Cu on the Al sublattice at the Σ9 (221)[1-10] symmetric tilt GB of CsCl-ordered RuAl (one solute atom per 0.80 nm²) was studied in r2SCAN (remark: not checked against measurements), where its segregation energy from a substitutional site in bulk RuAl (negative if bound) (most stable site) equals -0.37 eV.